Calculated properties

Crystal, Space group, Functional, Remark, Result
Zn2GeSiSbP3, "P1, triclinic", rev-vdW-DF2, -, electron effective mass 0.18 m_e
ScTiN2, "R-3m, rhombohedral", PET-MAD-S 1.6 (machine-learned potential), -, lowest optical phonon at the zone centre (negative if imaginary) 228.9 cm⁻¹
Ba2LaNbO6, "C2/m, monoclinic", HSE06+BSE, doubtful, binding energy of the lowest direct exciton 0.644 eV; refractive index at 589 nm with excitons 2.234
Lu2VAsO8, I-4m2, LDA+U, -, electron effective mass 2.11 m_e